When a Ga atom (bonded to 4 O; 3.78 Å from the defect) at interstitial H (charge -1; as H on metal; nearest metals Ga at 1.6 Å, Ga at 2.3 Å, Ga at 2.8 Å, Ga at 2.9 Å and Zn at 3.0 Å) in Ga-Zn-O in the amorphous phase (Ga:Zn at. ratio 5:1) is calculated with DFT-r2SCAN (remark: such values missed their lab check; a learned potential made the glass; usually not the lowest form at this charge), the NQCC C_Q for Ga-71 is -17.4 MHz and the EFG asymmetry parameter η is 0.79.
We ran LAK on r2SCAN geometries on a Ga atom (bonded to 5 O; 3.01 Å from the defect) at an O vacancy with one H 2.3 Å away (charge -1; as H on metal; the missing O was bonded to 1 In and 2 Ga; the metals nearest to the vacant site are Ga at 1.5 Å, Zn at 1.6 Å, Zn at 2.3 Å, Ga at 2.5 Å and Ga at 3.0 Å) in amorphous InGaZnO4 (remark: such values missed their lab check; a learned potential made the glass; metals trap two of the electrons, and in HSE06 such forms are almost never as stable as charge +1) and found that its NQCC C_Q for Ga-71 is 14.0 MHz.